Simulation summary

MS2 predicts that a neutral Te interstitial in SnGe5Te6 (Cm) (36-atom cell, from the pure elements) (remark: doubtful: it includes the strain energy of another functional's geometry) has a formation energy of 1.64 eV. DFT (r2SCAN) predicts that the (001) surface plane of scheelite-type potassium pertechnetate (I4_1/a) (6.3 Å thick) has an EA of 4.01 eV. DFT (r2SCAN) predicts that a (110) film of RuB2 (about 7 Å thick, with P for the outermost B) has an electronic density of states near the Fermi level (within about 0.2 eV) of 0.423 states/eV per atom. DFT (r2SCAN) gives the (11-20) surface of B2NP (R3m) (4.4 Å film) a theoretical VBM–CBM gap of 0.00 eV. hybrid DFT (HSE06) gives a Cd_Ga center (site 7 of 7) in Ga7P2As3Sb2 (P1) (site fraction 1/14) (remark: doubtful) a M_tot per cell of 0.000 μB and a highest spin moment of any atom of 0.000 μB. HISS gives a slab model of the (11-20) surface of MgYAu4Zn2 (ca. 9 Å thick, outermost gold exchanged for cadmium) a theoretical VBM–CBM gap of 0.00 eV. hybrid DFT (HSE06) predicts that the (11-20) surface plane of LaCo2 (P6/mmm) (9.7 Å thick) has a theoretical VBM–CBM gap of 0.00 eV. DFT (r2SCAN) predicts that the (001) surface plane of MgAu6Zn5 (Immm) (13.1 Å thick) has an E_vac − EF of 4.80 eV. PBEsol+DMFT gives a neutral Nb_Hf center (site 1 of 2) in Hf2NbCr2C5 (R3m) (40 atoms per supercell) a maximum long-time d-shell magnetic moment in the paramagnetic phase of 0.993 μB and a largest instantaneous d-electron local moment of 2.100 μB. LDA+U predicts that the (010) surface of Cu2O3 (Fdd2) (14.9 Å film) (remark: doubtful: it includes the strain energy of another functional's geometry) has an E_surf of 1.67 J/m2. r²SCAN+SOC predicts that Y3Ir2In4 (P-6) has an electronic density of states near the Fermi level (within about 0.4 eV) of 0.532 states/eV per atom. DFT (r2SCAN) gives a slab model of the (100) surface of PdAg4Sn (roughly 9 angstroms thick, using the ordered phase's crystallographic axes, outermost silver atoms replaced by nickel) an electronic density of states near the Fermi level (within about 0.2 eV) of 0.567 states/eV per atom. PET-OMat-S (machine-learned potential) predicts that the (100) surface of Fe4Pt2Pd3 (C2/m) (12.0 Å film) has an E_surf of 1.96 J/m2. DFT (PBEsol) gives a neutral Vac_F center (next to 2 Y) in ordered Na0.5Li0.5YF4 (Cmcm) (24-atom supercell, referenced to the pure elements) a formation energy of 6.55 eV. DFT (r2SCAN) predicts that V2TiMoO8 (Immm) has a lattice parameter along the a axis of 5.839 angstrom, a lattice parameter b of 6.495 angstrom and a cell length c of 6.550 angstrom. hybrid DFT (HSE06) predicts that an In_Mg center in ordered Mg0.25Hg0.75S (P-43m) (site fraction 1/4) (remark: doubtful: it includes the strain energy of another functional's geometry) has an energy of substitution of 2.21 eV. DFT (LDA) gives NbVNi6 (P-6m2) an electronic density of states near the Fermi level (within about 0.4 eV) of 0.794 states/eV per atom. DFT (r2SCAN) predicts that CsHgBrCl2 (P2_1/m) has a theoretical VBM–CBM gap of 3.03 eV. rMGGAC gives CsNiC2N2Cl (I4/mmm) a highest spin moment of any atom of 1.670 μB. DFT (r2SCAN) gives an In_Zn center in Ni4Cu3Zn (I4/mmm) (site fraction 1/4) an electronic density of states near the Fermi level (within about 0.4 eV) of 1.105 states/eV per atom. DFT (r2SCAN) gives Si substituting for P (site 2 of 2) in Al7P6Sb (R3) (1 in 24) a lattice parameter along the a axis of 10.41 angstrom, a cell length c of 9.685 angstrom, an average bond length at the dopant site (4 nearest neighbors) of 2.434 angstrom and a relative variation of the volume per atom of 0.459 %. r²SCAN+D3(BJ) predicts that an ultrathin sheet of HgTeCl (P-1) (2-layer stack) has an EA of 4.33 eV. MACE-MPA-0 (machine-learned potential) gives Sr2La2CoTe2O12 (R-3) an average volume per atom of 13.5 Å3/atom. hybrid DFT (HSE06) predicts that the (11-20) surface plane of BaZn2Sb2 (P-3m1) (9.1 Å thick) has an ionisation energy of 3.82 eV. DFT (r2SCAN) gives VW2 (I4/mmm) an electronic density of states near the Fermi level (within about 0.4 eV) of 0.510 states/eV per atom. OFR2 predicts that a Cd_Ga center in Pt4GaSn (P4/mmm) (site fraction 1/4) (remark: doubtful: it includes the strain energy of another functional's geometry) has an energy of substitution of 2.03 eV. MACE-MPA-0 (machine-learned potential) gives Na5InO4 (Pmmn) an average volume per atom of 16.0 Å3/atom. r²SCAN+D3(BJ)-ATM predicts that a sheet of NbWMoSe6 (Cm) (1 layer) has a formation energy per atom of -0.71 eV per atom. PBEsol+DMFT predicts that Mn2SnS6 (C2/m) has a maximum long-time d-shell magnetic moment in the paramagnetic phase of 3.221 μB and a largest instantaneous d-electron local moment of 3.447 μB. DFT (PBEsol) predicts that a neutral Pd_Au center in Pt3Pd4Au (C2/m) (32 atoms per supercell) has an electronic density of states near the Fermi level (within about 0.4 eV) of 1.531 states/eV per atom. EAM (force field) gives Fe3Co6NiPd5 (Cm) a Debye temperature from elastic constants of 338.3 K. DFT (r2SCAN) gives the (10-11) surface of Ca2Y2Au3 (R-3m) (8.5 Å film) a mean distance to the closest neighbouring atom of 2.941 angstrom, a slab thickness d between the centres of the outermost atoms of 7.684 angstrom and a closest atom–atom distance of 2.888 angstrom.